Computed values

hydroxylated w-ZnO(0001) with a bridging OH coverage of 5.6 nm⁻², O atom (in C10H14InO4; bonded to C and In; one of 4 alike) of the adsorbed product of the step O-H* + In(acac)3 → O-In(acac)2* + Hacac, coverage 0.92 × 10¹⁴ cm⁻² / r2SCAN ΔSCF on r2SCAN+rVV10 geometries (remark: its lab check passed, but had no case like this; the slab has an unscreened polarization field; the product may have lower forms) / final-state (screening) part of the O 1s shift (relative to the substrate's own line): 0.98 eV
oxygen vacancy (V_O) close to the interface of ZnO(112̄0) with amorphous Al₂O₃, 3.9 Å deep in ZnO, measured from interface 2, 4-fold coordinated by Zn / hybrid DFT (HSE06) (remark: one site in one model; a metastable level; this method missed its lab check; includes rebonding) / vertical level above valence band of ZnO (charge +1 to 0): 2.57 eV / relaxation energy after the vertical transition (charge +1 to 0): 1.14 eV / vertical level above valence band of ZnO (charge 0 to +1): 0.27 eV / relaxation energy after the vertical transition (charge 0 to +1): 1.15 eV / mass-weighted displacement ΔQ between the charge states (+1/0): 5.9 amu^½ Å